{"formula": "GeSeS", "sg": "I212121", "xc": "r2SCANh", "formation enthalpy [eV atom⁻¹]": -0.36}
{"formula": "TaSnS2", "sg": "P6_3/mmc", "xc": "r2SCAN+rVV10", "formation enthalpy [eV atom⁻¹]": -0.97}
{"formula": "CdBaSe2", "sg": "Pnma", "xc": "HSEsol", "formation enthalpy [eV atom⁻¹]": -1.50}
{"formula": "AgGeSiP3", "sg": "Cm", "xc": "r2SCAN+rVV10", "formation enthalpy [eV atom⁻¹]": -0.08}